DFT results

transition-state theory on rev-vdW-DF2//r2SCAN+rVV10 predicts that the reaction MoCl5 → MoCl4* + Cl* at a full inhibitor layer of acetylacetone (enol) (bound by Hacac → C5H7O2* + ½ H2; 2.5 per nm²) on bare (0001) face of ruthenium (1.57 nm² cell, gas at 10 Pa) (remark: not checked against measurements; from a constrained structure, not a true saddle; its electronic state is in doubt; the adsorbed precursor is ionized, so this holds only at about one per cell; the inhibitors move aside, over an unknown barrier; the rate leaves out the wait in a deeper state, so may be far too fast; the top may be a constrained point on the way into the layer; with estimated vibrations) has a Arrhenius activation energy of the reaction from the adsorbed state (400 °C) of 0.75 eV and a log10 of the rate constant of the reaction from the adsorbed state in s⁻¹ (400 °C) of 6.8. rev-vdW-DF2 gives Mg lattice-matched in-plane to an Nb(100) substrate (remark: the same calculation in r2SCAN+rVV10 missed its lab check on wetting) an energy per atom to add monolayer 1 from the unstrained bulk metal (negative if it wets) of -0.77 eV, an energy per atom to add monolayer 2 from the unstrained bulk metal of 0.03 eV, an energy per atom to add monolayer 3 from the unstrained bulk metal of 0.00 eV, a change in surface energy from the first monolayer, against the bulk metal of -1.14 J/m², a binding energy per atom of the first monolayer against free atoms (positive if bound) of 2.14 eV and an energy per atom to bury the first monolayer under the substrate's top layer of 2.26 eV. r2SCAN+rVV10 gives Co single atom on defective free-standing 1H-WSe2 monolayer with one missing W atom (where it lands from above) a Bader charge of Co of 0.57 e, a Hirshfeld moment of Co of 1.26 μB, a net spin moment of 3 μB and a shortest Co-Se distance of 2.38 Å. DFT-r2SCAN gives an O atom (bonded to 2 In and 1 Ga; 3.08 Å from the defect) at an O vacancy (charge +2; the missing O was bonded to 3 Ga; nearest metals Ga at 1.7 Å, Ga at 2.1 Å, Ga at 2.7 Å, Ga at 2.7 Å and In at 3.3 Å) in non-crystalline InGaZnO4 formed by cooling at 3 kelvin per picosecond (remark: such values missed their lab check; a learned potential made the glass; includes a lasting rearrangement of the glass) a quadrupole coupling C_Q of ¹⁷O of -5.44 MHz and a field-gradient asymmetry η of 0.54. optB88-vdW//rev-vdW-DF2 predicts that the dissociation of adsorbed OCHC(O)O into adsorbed OC(O)CO and H on Cu(111) (remark: the same calculation in rev-vdW-DF2 missed its lab check) has an activation barrier from the adsorbed reactant of 1.24 eV. r2SCAN+rVV10 predicts that polar orthorhombic (Pca21) ZrO2 with Lu on 12.5% of the cation sites and compensating vacancies on 3.12% of the O sites (stress-free, one quasi-random Zr28Lu4O62 cell, uniform polarization reversal through the tetragonal structure) (remark: not checked against measurements) has an energy of the reversed state relative to the start, with the dopants left in place of 0.9 meV per formula unit and a spontaneous polarization (half the charge switched along c) of 36.9 μC/cm². unimolecular rate theory on ωB97M(2)//PBE0-D3(BJ) predicts that gaseous CH4 (10 Pa in 100 Pa of N2) (remark: the same calculation in ωB97M-V missed its lab check on main-group rates) has a log10 of an upper bound on the total one-step unimolecular decomposition rate in s⁻¹ (100 °C) of -48.2, a log10 of an upper bound on the total one-step unimolecular decomposition rate in s⁻¹ (200 °C) of -35.3, a log10 of an upper bound on the total one-step unimolecular decomposition rate in s⁻¹ (300 °C) of -27.0 and a log10 of an upper bound on the total one-step unimolecular decomposition rate in s⁻¹ (400 °C) of -21.1. optB88-vdW//r2SCAN+rVV10 gives an inhibitor layer of CF3C2H4SH (bound by CF3C2H4SH + OH* → C3H4SF3* + H2O) on amorphous Al2O3 with 7.2 OH per nm² (1.11 nm² cell) (remark: r2SCAN+rVV10 missed its lab check on layers' densities and losses; one patch of a glass that a learned potential made; the slab has a lower form) a reaction energy per added molecule (from 0 to 0.9 per nm²) of -0.17 eV and a reaction energy per added molecule (from 0.9 to 1.8 per nm²) of -0.25 eV. DFT-HSE06 predicts that a missing O atom (VO) in o-hafnium(IV) oxide (Pca2_1, no. 29) (on the O site with 4 Hf neighbours at a mean 2.18 Å, net spin 1 μB at charge -1 and 0 μB at charge -2) (remark: such energies were too low in their lab check) has a vertical photoionization energy (electron release from charge -2) of 1.35 eV and a vertical emission energy if radiative (hole capture at charge -2) of 4.73 eV. ωB97M-V//ωB97X-D3(BJ) predicts that the gas-phase dissociative electron attachment e⁻ + Si(NMe2)3(OEt) → Si(NMe2)3 + OEt⁻ (remark: not checked against measurements) has a thermochemical threshold energy at 0 K of 3.68 eV. RPBE//rev-vdW-DF2 predicts that dissociation of adsorbed AlH2(N(CH3)3) into adsorbed AlH(N(CH3)3) and an adsorbed H atom on the Al/Co-terminated (110) surface of CoAl has an activation barrier from the adsorbed reactant of 0.00 eV. DFT (LDA) gives a parallel bilayer of BN midway between Ab Bc and Ab Ca stacking (at -1% biaxial strain, sites lettered from the bottom, anions in capitals) (remark: not checked against measurements) an energy relative to Ab Bc stacking of 4.43 meV per unit cell and an interlayer spacing between the facing atomic planes of 3.271 Å.